With r2SCAN molecular dynamics, we obtain for the recoil ejection of H from the surface of clean Mo(110) + 28.6 H/nm² (individual trajectory of hydrogen recoiling perpendicularly outward from the very top of the slab, initial kinetic energy 2.838 eV, 1 H–Mo bond to the surface, 0 K, 0.84 nm² cell) a largest force drawing H back toward the surface of 2.48 eV/Å, an outward normal displacement of H at peak force of 0.62 Å, an ejection angle from the surface normal as the H clears the surface of 37 °, a parallel kinetic energy E<sub>∥</sub> of H on clearing the surface of 0.05 eV, a kinetic energy E<sub>k</sub> of the slab as the hydrogen atom comes free of the surface of 0.08 eV and a max atomic displacement (slab atoms, at the time of H escape) of 0.93 Å.